* CsNa₂Bi (Fm-3m): DFT-HSE06 calculated direct band gap 0.63 eV